Crystal	Space group	Method	Result	observed
Zr$_{4}$Zn$_{2}$ON	Amm2, orthorhombic	r2SCAN	density 7.039 g/cm³; mean distance to the nearest neighbour 2.328 Å; lattice constant a 4.390 Å; lattice constant b 3.275 Å; lattice constant c 17.25 Å; mean distance from O to its 6 nearest neighbours 2.295 Å	-
Cd$_{4}$ZnHgS$_{6}$ (cadmium zinc mercury sulfide)	Cm, monoclinic	r2SCAN	density 5.136 g/cm³; mean distance to the nearest neighbour 2.459 Å; lattice constant a 7.101 Å; lattice constant b 12.33 Å; lattice constant c 7.106 Å; β of the conventional cell 109.3 °	-
Mn$_{5}$PtC$_{2}$ (manganese platinum carbide)	Immm, orthorhombic	r2SCAN	density 8.901 g/cm³; mean distance to the nearest neighbour 2.182 Å; lattice constant a 3.000 Å; lattice constant b 5.328 Å; lattice constant c 11.53 Å; mean distance from Mn to its 2 nearest neighbours 2.128 Å	-
Mg$_{3}$Zn$_{2}$Cd$_{4}$Se$_{9}$ (magnesium zinc cadmium selenide)	Cm, monoclinic	r2SCAN	density 4.748 g/cm³; mean distance to the nearest neighbour 2.531 Å; lattice constant a 7.315 Å; lattice constant b 12.66 Å; lattice constant c 10.30 Å; β of the conventional cell 90.17 °	-
ordered In$_{0.125}$Ga$_{0.375}$Al$_{0.5}$Sb$_{0.5}$As$_{0.5}$	P1, triclinic	HSE06	density 4.756 g/cm³; mean distance to the nearest neighbour 2.543 Å; lattice constant a 8.429 Å; lattice constant b 8.441 Å; lattice constant c 8.443 Å; mean distance from As to its 4 nearest neighbours 2.525 Å	-
Ni$_{3}$Si$_{4}$ (nickel silicide)	C2/m, monoclinic	r2SCAN	density 5.481 g/cm³; mean distance to the nearest neighbour 2.304 Å; lattice constant a 10.78 Å; lattice constant b 3.612 Å; lattice constant c 4.633 Å; β of the conventional cell 104.3 °	-
ordered CsI$_{0.5}$Br$_{1.5}$	Cm, monoclinic	HSE06	density 3.389 g/cm³; mean distance to the nearest neighbour 3.104 Å; lattice constant a 9.339 Å; lattice constant b 6.902 Å; lattice constant c 9.621 Å; β of the conventional cell 91.70 °	-
Pt$_{8}$Cu$_{3}$Ag intermetallic	P$\bar{4}$m2, tetragonal	PBEsol	density 15.91 g/cm³; mean distance to the nearest neighbour 2.664 Å; lattice constant a 5.131 Å; lattice constant c 7.368 Å; mean distance from Ag to its 16 nearest neighbours 3.110 Å; mean distance from Cu to its 16 nearest neighbours 3.049 Å	-
Cd$_{2}$SnPbAs$_{2}$Sb$_{2}$	C2, monoclinic	r2SCAN	density 6.048 g/cm³; mean distance to the nearest neighbour 2.715 Å; lattice constant a 9.005 Å; lattice constant b 12.72 Å; lattice constant c 6.350 Å; β of the conventional cell 134.5 °	-
PtPdV$_{6}$Si$_{3}$Ge	Pm, monoclinic	r2SCAN	density 7.794 g/cm³; mean distance to the nearest neighbour 2.473 Å; lattice constant a 5.260 Å; lattice constant b 4.053 Å; lattice constant c 7.667 Å; β of the conventional cell 95.19 °	-
WNiRu3	Cm	r2SCAN	density 13.44 g/cm³; mean distance to the nearest neighbour 2.597 Å; lattice constant a 8.412 Å; lattice constant b 3.770 Å; lattice constant c 5.965 Å; β of the conventional cell 134.5 °	-
TaMnNi$_{6}$ intermetallic	P4/mmm, tetragonal	r2SCAN	density 10.49 g/cm³; mean distance to the nearest neighbour 2.537 Å; lattice constant a 5.098 Å; lattice constant c 3.581 Å; mean distance from Ni to its 12 nearest neighbours 2.543 Å	-
K2LiRhH6	Fm-3m	PBEsol	density 2.776 g/cm³; mean distance to the nearest neighbour 1.945 Å; lattice constant a 7.744 Å; mean distance from K to its 12 nearest neighbours 2.750 Å	-
Th$_{3}$NpO$_{4}$Se$_{4}$	I4mm, tetragonal	PBEsol	density 9.958 g/cm³; mean distance to the nearest neighbour 2.591 Å; lattice constant a 5.596 Å; lattice constant c 13.98 Å; mean distance from Np to its 4 nearest neighbours 2.340 Å; mean distance from Th to its 4 nearest neighbours 2.384 Å	-
Pt6AlGa	I-42m	r2SCAN	density 17.67 g/cm³; mean distance to the nearest neighbour 2.600 Å; mean distance from Al to its 12 nearest neighbours 2.768 Å; mean distance from Ga to its 12 nearest neighbours 2.768 Å	-
CdSe (cadmium selenide)	P4$_{2}$/mnm, tetragonal	HSE06	density 5.205 g/cm³; mean distance to the nearest neighbour 2.635 Å; lattice constant a 7.477 Å; lattice constant c 4.369 Å; mean distance from Cd to its 4 nearest neighbours 2.666 Å	CdSe (cadmoselite, wurtzite type, P63mc): density 5.66 g/cm³ (X-ray density)
FeRuPd$_{6}$Ni$_{4}$ intermetallic	C2/m, monoclinic	r2SCAN	density 10.67 g/cm³; mean distance to the nearest neighbour 2.617 Å; lattice constant a 7.624 Å; lattice constant b 7.391 Å; lattice constant c 6.001 Å; β of the conventional cell 108.5 °	-
BaPtAuAsSb	P4/nmm	r2SCAN	density 10.18 g/cm³; mean distance to the nearest neighbour 2.786 Å; lattice constant a 4.757 Å; lattice constant c 10.47 Å; mean distance from As to its 5 nearest neighbours 2.719 Å	-
TaTiMoPt intermetallic	I4/mmm, tetragonal	r2SCAN	density 13.35 g/cm³; mean distance to the nearest neighbour 2.745 Å; lattice constant a 4.566 Å; lattice constant c 12.40 Å; mean distance from Ti to its 14 nearest neighbours 2.942 Å; mean distance from Ta to its 14 nearest neighbours 2.943 Å	-
Ba$_{2}$SrCu$_{3}$As$_{3}$ (barium strontium copper arsenide)	R32, rhombohedral	r2SCAN	density 5.924 g/cm³; mean distance to the nearest neighbour 2.750 Å; lattice constant a 7.418 Å; lattice constant c 13.72 Å; mean distance from Sr to its 12 nearest neighbours 3.363 Å; mean distance from Ba to its 12 nearest neighbours 3.371 Å	-
Ga4TaNb3O16	C2	HSE06	density 6.503 g/cm³; mean distance to the nearest neighbour 1.916 Å; lattice constant a 9.204 Å; lattice constant b 11.15 Å; lattice constant c 6.727 Å; β of the conventional cell 132.6 °	-
Al5InGa2Te2Se6	Pm	rev-vdW-DF2	density 4.310 g/cm³; mean distance to the nearest neighbour 2.527 Å; lattice constant a 6.710 Å; lattice constant b 3.881 Å; lattice constant c 16.69 Å; β of the conventional cell 97.64 °	-
Y$_{4}$NiPd$_{3}$Si$_{2}$ (yttrium nickel palladium silicide)	Cm, monoclinic	r2SCAN	density 6.712 g/cm³; mean distance to the nearest neighbour 2.653 Å; lattice constant a 6.889 Å; lattice constant b 8.503 Å; lattice constant c 6.891 Å; β of the conventional cell 104.5 °	-
TiNiPdSiGe	Imm2	r2SCAN	density 7.157 g/cm³; mean distance to the nearest neighbour 2.400 Å; mean distance from Ni to its 8 nearest neighbours 2.526 Å; mean distance from Pd to its 8 nearest neighbours 2.518 Å	-
ordered WAl$_{0.75}$In$_{0.25}$O$_{4}$	P$\bar{1}$, triclinic	r2SCAN	density 7.715 g/cm³; mean distance to the nearest neighbour 1.930 Å; lattice constant a 6.013 Å; lattice constant b 7.133 Å; lattice constant c 7.185 Å; mean distance from Al to its 6 nearest neighbours 1.945 Å	-
SrCuInSeS$_{2}$	Cmc2$_{1}$, orthorhombic	r2SCAN	density 5.202 g/cm³; mean distance to the nearest neighbour 2.519 Å; lattice constant a 3.930 Å; lattice constant b 12.86 Å; lattice constant c 10.34 Å; mean distance from S to its nearest neighbour 2.335 Å	-
La$_{4}$PoTe$_{3}$	Pm$\bar{3}$m, cubic	r2SCAN	density 6.834 g/cm³; mean distance to the nearest neighbour 3.266 Å; lattice constant a 6.533 Å; mean distance from Po to its 6 nearest neighbours 3.266 Å; mean distance from Te to its 6 nearest neighbours 3.266 Å	-
In$_{6}$Al$_{2}$PtO$_{8}$ (indium aluminum platinum oxide)	Fm$\bar{3}$m, cubic	HSE06	density 7.213 g/cm³; mean distance to the nearest neighbour 2.018 Å; lattice constant a 9.938 Å; mean distance from Al to its 4 nearest neighbours 1.818 Å	-
Ba$_{4}$Ca$_{3}$MgGe$_{4}$ (barium calcium magnesium germanide)	Pm, monoclinic	HSE06	density 4.206 g/cm³; mean distance to the nearest neighbour 3.169 Å; lattice constant a 8.479 Å; lattice constant b 4.998 Å; lattice constant c 9.172 Å; β of the conventional cell 91.15 °	-
Sc$_{2}$BiSbS$_{4}$	C2, monoclinic	PBEsol	density 4.863 g/cm³; mean distance to the nearest neighbour 2.571 Å; lattice constant a 16.68 Å; lattice constant b 3.610 Å; lattice constant c 6.272 Å; β of the conventional cell 97.09 °	-
Li2Pb2S3	C2/m	HSE06	density 5.359 g/cm³; mean distance to the nearest neighbour 2.495 Å; lattice constant a 13.44 Å; lattice constant b 4.161 Å; lattice constant c 6.597 Å; β of the conventional cell 118.2 °	-
Ir$_{4}$Sb$_{3}$AsS$_{4}$	R3, rhombohedral	HSE06	density 10.40 g/cm³; mean distance to the nearest neighbour 2.422 Å; lattice constant a 8.412 Å; lattice constant c 10.45 Å; mean distance from Sb to its 4 nearest neighbours 2.541 Å; mean distance from As to its 4 nearest neighbours 2.459 Å	-